## a-HfO<sub>2</sub> surface, F surface density 6.7 nm⁻², ligand transfer F* + AlCl(CH3)2 → Cl* + AlF(CH3)2, which hands Cl to a top Hf atom (originally bonded to 5 F and 1 O), 1.19 nm² slab cell
r²SCAN+rVV10 results
remark: one patch of a glass that a learned potential made; the surface is metastable, as it has a lower form
Cl-Hf distance at the transition state (a bond that the reaction forms): 2.66 Å
Al-F distance at the transition state (a bond that the reaction forms): 1.81 Å
Al-Cl distance at the transition state (a bond that the reaction breaks): 2.39 Å
F-Hf distance at the transition state (a bond that the reaction breaks): 2.12 Å
lower bound on the transition state's imaginary frequency: 71 cm-1